Calculated properties

We ran transition-state theory on optB88-vdW//r2SCAN+rVV10 (no better than guessing on published processes) on the initial uptake of HfCl4 after the inhibitor butylphosphonic acid (100 Pa; a layer with a one-molecule gap in each cell wherever it stays) on bare copper(111) versus amorphous SiO₂, OH coverage 4.1 nm⁻² (P_prec = 10 Pa) (remark: r2SCAN+rVV10 missed its lab check on sticking probabilities; first steps on ideal surfaces, not a film's selectivity; one patch of a glass that a learned potential made; the slab has a lower form; this approach missed its lab check on selectivity; uptake on Cu(111) is rough; uptake on SiO2 may be too high) and found that its log10 of the relative uptake rate on Cu(111) versus SiO₂ at 150 °C is -10.4, its log10 of the relative uptake rate on Cu(111) versus SiO₂ at 250 °C is -9.2 and its log10 of the relative uptake rate on Cu(111) versus SiO₂ at 350 °C is -8.5.